r2SCAN gives migration of chlorine in the plane of the coincidence interface between Cu(111) and the N-terminated (111) face of TiN (domain-matched at 4:3 surface unit cells, 30° twist, TiN carrying strains of -2.4% and -2.4%) (remark: this method missed its lab check; an idealized interface) a diffusion barrier of the Cl_CuV_Cu pair along [-101] of 0.70 eV and a diffusion barrier of the Cl_CuV_Cu pair along [1-21] of 0.70 eV.